Computed values

formula; space group; functional; result
LaRhN3; Cmmm; r2SCAN meta-GGA; "interband contribution to ε2 at 0.5 eV 22; interband contribution to ε2 at 0.75 eV 29; interband contribution to ε2 at 1 eV 23; interband contribution to ε2 at 1.25 eV 17; interband contribution to ε2 at 1.5 eV 17; interband contribution to ε2 at 2 eV 13"
Rh3ZnIn3; R-3m, No. 166; r2SCAN meta-GGA; "average net Bader charge per Rh atom -0.72 e; average net Bader charge per Zn atom 0.39 e; average net Bader charge per In atom 0.59 e"